DFT results

Compound & Symmetry & Case & Method & Remark & ω$_{max}$(Γ) [cm-1] \\
\hline
Ag$_3$Sc$_2$ & #139 & at 10 GPa & HSE06 & without LO-TO splitting & 269 \\